Mo3N2 (Immm) by r2SCAN+rVV10 => formation energy -0.43 eV per atom
NdNiGe2 (Cmcm) by r²SCAN => formation energy -0.79 eV per atom
InPS4 (I-4) by r²SCAN => formation energy -0.49 eV per atom
Ba7Cu24ZnO32 (Fmm2) by PBEsol => formation energy -1.06 eV per atom
InMo3Se3 (P63/m) by r2SCAN+rVV10 => formation energy -0.50 eV per atom
Sr7Os4O19 (C2/m) by r²SCAN => formation energy -2.22 eV per atom
Y4PtS2 (R-3m) by r2SCAN+rVV10 => formation energy -1.61 eV per atom
InTe3 (Cmcm) by r2SCAN+rVV10 => formation energy -0.19 eV per atom
Y4Al2N (I4/mmm) by r2SCAN+rVV10 => formation energy -0.76 eV per atom
YCuOSe (P4/nmm) by PBEsol => formation energy -2.02 eV per atom
Os5Pt (Cmmm) by r²SCAN => formation energy 0.15 eV per atom
HgAs2O6 (P-31m) by r²SCAN => formation energy -1.14 eV per atom
Sc5Ag3 (P4/mmm) by r²SCAN => formation energy -0.19 eV per atom
BaRh5P2 (Immm) by r²SCAN => formation energy -0.73 eV per atom
GaPSe2S2 (C2) by HSE06+D3 => formation energy -0.42 eV per atom
BaLa2MgO5 (Immm) by r2SCAN+rVV10 => formation energy -3.37 eV per atom